TlBaLaSc2S6 (Cc) by r²SCAN => calculated VBM–CBM gap 1.82 eV
LiScTi2O6 (Pmc21) by r²SCAN => rigidity modulus 91 GPa, Young's modulus 233 GPa
VTcSi (P-62m) by r²SCAN => rigidity modulus 112 GPa, Young's modulus 289 GPa
Sc2BeSi3 (P6/mmm) by r²SCAN => formation enthalpy -0.57 eV per atom